DFT results

silver(III) fluoride (No. 182)
functional: DFT (r2SCAN)
decomposition energy per F2 released: 1.33 eV per molecule
first-step weight loss due to F2 release: 11.5 %